1. Ga4 In1 P5 (R3m): PET-OMat-S (machine-learned potential) shear modulus (Hill average) 43.80 GPa, Young's modulus (Hill average) 109.0 GPa, elastic constant C11 134.6 GPa, elastic constant C12 41.51 GPa, elastic constant C13 34.39 GPa, elastic constant C33 151.8 GPa
2. calcium metatantalate (C2/m): GGA-PBEsol shear modulus (Hill average) 53.81 GPa, Young's modulus (Hill average) 137.8 GPa, highest zone-centre vibration of the computed cell 846.3 cm⁻¹, Poisson's ratio (Hill average) 0.280, longitudinal speed of sound in a polycrystal 5.128 km/s, transverse speed of sound in a polycrystal 2.834 km/s
3. As1 Lu1 O8 V1 Y1 (I-4m2): GGA-PBEsol shear modulus (Hill average) 55.68 GPa, Young's modulus (Hill average) 147.6 GPa, elastic constant C11 252.0 GPa, elastic constant C12 47.88 GPa, elastic constant C13 93.07 GPa, elastic constant C33 321.3 GPa
4. FrKCl2 (R-3m): PET-MAD-S 1.6+D3(BJ) (machine-learned potential) shear modulus (Hill average) 7.46 GPa, Young's modulus (Hill average) 19.23 GPa, elastic constant C11 23.62 GPa, elastic constant C12 8.04 GPa, elastic constant C13 12.09 GPa, elastic constant C33 25.72 GPa
5. Au2 Cu1 Sn1 Sr1 (I-4m2): PET-MAD-S 1.6 (machine-learned potential) shear modulus (Hill average) 14.99 GPa, Young's modulus (Hill average) 41.83 GPa, elastic constant C11 73.27 GPa, elastic constant C12 54.70 GPa, elastic constant C13 71.05 GPa, elastic constant C33 103.8 GPa
6. Bi2 Hf3 P2 Ta1 (P3m1): PET-OMAD-S (machine-learned potential) shear modulus (Hill average) 56.29 GPa, Young's modulus (Hill average) 146.7 GPa, elastic constant C11 171.8 GPa, elastic constant C12 81.19 GPa, elastic constant C13 111.7 GPa, elastic constant C33 171.7 GPa
7. Ag2 Pb1 Se2 (P-3m1): GGA-PBEsol shear modulus (Hill average) 18.27 GPa, Young's modulus (Hill average) 49.93 GPa, elastic constant C11 87.17 GPa, elastic constant C12 50.39 GPa, elastic constant C13 49.55 GPa, elastic constant C33 87.01 GPa
8. SrCaNI (P-6m2): GGA-PBEsol shear modulus (Hill average) 30.82 GPa, Young's modulus (Hill average) 76.96 GPa, elastic constant C11 99.05 GPa, elastic constant C12 35.35 GPa, elastic constant C13 24.76 GPa